Simulation summary

Ag4Ni3Sb2O10 (space group C2/m) was studied in HSE06, where its sizes of the largest moments within atomic spheres (Ni) equals 1.71 μB.
Within r2SCAN+rVV10, Tl3Pb2US6 (space group No. 12) is found to have a calculated band gap of 1.49 eV.
Within r2SCAN, Cu3O2F2 (space group No. 14) is found to have an elastic constant (C44) of 42.8 GPa, an elastic constant (C55) of 36.4 GPa, an elastic constant (C66) of 28.3 GPa, an elastic constant (C15) of 13.5 GPa, an elastic constant (C25) of 6.8 GPa and an elastic constant (C35) of -0.2 GPa.
Within r2SCAN, Rh2NiGe (space group No. 69) is found to have a states at the Fermi level per eV per atom of its element (Rh 4d) of 0.81, a states at the Fermi level per eV per atom of its element (Ni 3d) of 0.88, a states at the Fermi level per eV per atom of its element (Ge 4s) of 0.11 and a states at the Fermi level per eV per atom of its element (Ge 4p) of 0.14.
Sc5Mo2 (space group No. 139) was studied in r2SCAN, where its shear modulus equals 45.5 GPa, its Young's modulus equals 114 GPa, its Poisson ratio equals 0.26, its density equals 4.51 g/cm³, its hydrostatic bulk modulus equals 77.2 GPa and its universal anisotropy index equals 0.79.
Within r2SCAN, Nd2MgGe2 (space group No. 127) is found to have a mean Bader basin volume (Nd) of 22.7 Å³, a mean Bader basin volume (Mg) of 14.3 Å³ and a mean Bader basin volume (Ge) of 31.4 Å³.
LaRh3C (space group No. 221) was studied in r2SCAN, where its permittivity at 633 nm (ε1) equals 12 and its permittivity at 633 nm (ε2) equals 23.
Li3PaU3S8 (space group No. 166) was studied in r2SCAN, where its magnetisation equals 0.34 T and its spin polarisation at Fermi level equals 100 %.
Within HSE06, CH6MnN10 (space group No. 14) is found to have a calculated band gap of 4.00 eV.
CaMn3O5 (space group P21/m) was studied in r2SCAN+U, where its elastic constant (C11) equals 222 GPa, its elastic constant (C12) equals 84.5 GPa, its elastic constant (C13) equals 72.1 GPa, its elastic constant (C22) equals 256 GPa, its elastic constant (C23) equals 110 GPa and its elastic constant (C33) equals 230 GPa.
Na2AsI5 (space group No. 8) was studied in r2SCAN+rVV10, where its mean Bader charge (Na) equals 0.87 e, its mean Bader charge (As) equals 0.62 e and its mean Bader charge (I) equals -0.47 e.
CuFe2O4 (space group P4122) was studied in r2SCAN+U, where its electrons per atom (filled shells, Cu 3d) equals 9.2, its band centre from the valence band top (filled shells, Cu 3d) equals -3.56 eV, its electrons per atom (filled shells, Fe 3d) equals 5.7, its band centre from the valence band top (filled shells, Fe 3d) equals -5.82 eV, its electrons per atom (filled shells, O 2p) equals 5.2 and its band centre from the valence band top (filled shells, O 2p) equals -3.39 eV.